Q: What does DFT (r2SCAN) give for ordered Zr₀.₅Ti₀.₅WSi [P4mm, no. 99]?
A: The ΔEf is -0.5 eV atom⁻¹.